MoSeTe, sheet, +2.4% biaxial strain in its plane by HSEsol (remark: doubtful) => electron affinity χ 4.40 eV
GeSe, sheet, +0.8% biaxial strain in its plane by MS2 => electron affinity χ 3.36 eV
HfZrS4, sheet, +1.5% biaxial strain in its plane by HSE06 => electron affinity χ 4.92 eV
SnS, 2D sheet by PBE (remark: doubtful: the k-points may have missed a band edge, or a crossing of bands) => electron affinity χ 3.19 eV
GeBi2S2Te2, 2D sheet, in-plane uniaxial ε = +1.6%, ⊥ shortest lattice translation by PBE (remark: doubtful) => electron affinity χ 4.88 eV
Sb2SeTe2, 2D sheet by PBE+D3(BJ) => electron affinity χ 4.40 eV
SnPtTe4, sheet, +3.6% biaxial strain in its plane by HSE03 => electron affinity χ 4.98 eV
Ga2TeSe, 2D sheet by PBEsol (remark: doubtful) => electron affinity χ 3.84 eV
PbSn3O4, sheet, +2.4% uniaxial strain along a shortest lattice vector, other dimensions held by LDA (remark: doubtful) => electron affinity χ 2.41 eV
InS, sheet, +0.8% uniaxial strain in its plane, at right angles to a shortest lattice vector by r2SCAN => electron affinity χ 4.44 eV
HfZrSnSe6, 2D sheet by WC => electron affinity χ 5.67 eV
VSeTe, 2D sheet by PBE => electron affinity χ 5.04 eV
Zr4SSe7, sheet, -1.5% biaxial strain in its plane by PBE => electron affinity χ 5.20 eV
Bi2Te3, sheet by HSE06@PBE => electron affinity χ 4.29 eV
GeCrTe3, 2D sheet by revPBE => electron affinity χ 4.53 eV
Hf3Zr2S10, 2D sheet, +0.5% uniaxial strain along the shortest lattice vector by r2SCAN => electron affinity χ 5.17 eV
GeTe, 2D sheet, biaxial strain ε∥ = +0.5% by HSE03 => electron affinity χ 3.35 eV
HfSeTe, 2D sheet by r2SCAN => electron affinity χ 4.69 eV
MoS2, 2D sheet by HSE06 => electron affinity χ 3.89 eV
WMoS4, 2D sheet by revPBE => electron affinity χ 4.11 eV
BiSbI6, 2D sheet by PBE => electron affinity χ 4.02 eV
GaS, sheet, on the lattice of GaSe by PBEsol => electron affinity χ 4.49 eV
WTe2, 2D sheet by PBE => electron affinity χ 3.62 eV
Sb4S3SeTe2, 2D sheet, +2% uniaxial strain along the shortest lattice vector by LDA (remark: doubtful) => electron affinity χ 4.78 eV
ScSbSeTe2, 2D sheet, biaxial strain ε∥ = +1% by r2SCAN (remark: doubtful) => electron affinity χ 4.22 eV
VS2, 2D sheet, in the unit cell of WS2 by PBE => electron affinity χ 5.96 eV
Sn2STe, 2D sheet, biaxial strain ε∥ = +1% by HSE06@PBE => electron affinity χ 3.37 eV
WMoSe4, 2D sheet by RPBE => electron affinity χ 3.74 eV
InSbS3, 2D sheet by PBEsol (remark: doubtful) => electron affinity χ 4.76 eV
WS2, sheet by BLYP => electron affinity χ 3.98 eV
BiSbS3, 2D sheet, biaxial strain ε∥ = +6% by PBEsol+D3(BJ) (remark: doubtful) => electron affinity χ 5.93 eV
WSSe, 2D sheet by PBE (remark: doubtful) => electron affinity χ 3.24 eV